Calculated properties

bulk ZnO (P63mc) in which molybdenum occupies 6.25% of the zinc positions (impurity density 2.6×10²¹ cm⁻³), neutral dopants repeated periodically, r2SCAN lattice constants of the undoped host, site symmetry m (Cs), SOC neglected | DFT-r2SCAN (remark: not checked against measurements; another form is close in energy, and other methods may prefer it) | Ē(third-lowest majority-spin Mo d level, CB) − E_VBM 3.77 eV | bottom of the third-lowest majority-spin Mo d level in the conduction band (above the valence band edge) 3.30 eV | top of the third-lowest majority-spin Mo d level in the conduction band (above the valence band edge) 5.10 eV | occupation of the third-lowest majority-spin Mo d level in the CB 0.0 % | share on Mo of the third-lowest majority-spin Mo d level in the conduction band 53 %